{"compound": "amorphous InGaZnO4 with a surface OH density of 6.9 nm⁻²", "system": "gain peak (mostly the antisymmetric C-H stretch of CH3 bonded to C) in the infrared difference spectrum (after less before, reacting groups only, field normal to the surface, 20 cm-1 line width) of the step O-H* + ZnEt2 → O-ZnEt* + C2H6, in-plane cell area of 1.2 nm²", "method": "r2SCAN+rVV10", "remark": "such values missed their lab check in r2SCAN+rVV10; one small patch, and a learned potential made the glass; noisy force constants; the product may have lower forms", "harmonic vibrational wavenumber ν̃ [cm^-1]": 3053}
{"compound": "single Au adatom on monolayer h-BN under 1.5% of biaxial tension", "method": "r2SCAN+rVV10", "remark": "this method missed its lab check on metal adatoms", "adatom adsorption energy, E_ads = E(slab+atom) − E(slab) − E(atom) [eV]": -0.567}
{"compound": "a-In-Ga-O (cation ratio In:Ga = 1:5)", "system": "O atom (neighbours Ga at 1.80 Å (which has 4 O), Ga at 1.85 Å (5 O), Ga at 1.93 Å (5 O)), undefected host, quenched structure no. 1, broadening width 1 eV, energies corrected to reproduce the experimental peak in ZnO", "method": "r2SCAN with half a core hole", "remark": "not checked against measurements; a learned potential made the glass", "O K-edge XANES peak height (absolute cross section, peak 1 of 3) [Mb]": 0.93, "maximum cross-section σ_max of O K-edge absorption peak 2 of 3 [Mb]": 1.12, "peak absorption cross section σ_peak at the oxygen K edge (3rd peak out of 3) [Mb]": 0.69}
{"compound": "VAl3", "space_group": "I4/mmm", "system": "complex formed by interstitial O and a missing Al atom, Al vacancy at Wyckoff 2b, D0_22 structure", "method": "DFT-PBEsol", "remark": "not checked against measurements; it's magnetic in only some functionals", "formation energy above that of the most favorable O site, at the Al-rich extreme where the formation energy of a native defect falls to zero [eV]": 3.23, "formation energy above that of the most favorable O site, at the V-rich extreme where the formation energy of a native defect falls to zero [eV]": 0.84, "defect formation energy relative to the lowest-energy O site, with chemical potentials halfway between their extremes [eV]": 1.73}